With optB88-vdW//r2SCAN+rVV10, we obtain for the reaction OH* + Hacac → acac* + H2O (Hacac = acetylacetone (enol)) on a-Al<sub>2</sub>O<sub>3</sub> (7.2 OH/nm²) (1.11 nm² cell) (remark: r2SCAN+rVV10 missed its lab check on barriers; one patch of a glass that a learned potential made; the slab has a lower form) an energy barrier with respect to the adsorbed state of 0.65 eV and an E<sub>TS</sub> − E(separated reactants) of -0.87 eV.